DFT results

Nb-for-Hf substitution in amorphous HfO2 and amorphous SiO2 sandwiched between TiN(001) electrodes with 1.7 extra O per nm², at interface 1 (electrode/amorphous HfO2), 2.6 Å from the electrode's outer plane, bonded to 1 N and 6 O, 8.6×10¹³ per cm²
functional: HSE06
remark: one site in one model
defect-to-electrode electron transfer (Bader charge analysis): -0.03
QTAIM atomic charge of Nb: 2.48 e

interstitial Cl in a stack of amorphous HfO2 between Ru(0001) electrodes, 1.8 Å from the electrode's outer plane at interface 1, 10.5×10¹³ per cm²
functional: r2SCAN
remark: one site in one model
defect-to-electrode electron transfer (Bader charge analysis): -0.41
shortest bond distance from the Cl atom, to a neighboring Ru: 2.380 angstrom
QTAIM atomic charge of Cl: -0.48 e